## Ba2Se2S (P-1)
r²SCAN results
remark: doubtful: the cell and its end members may not have kept one structure
excess enthalpy over a mechanical mixture of P-1 Ba2Se3 and P-1 Ba2S3: 30.40 meV per atom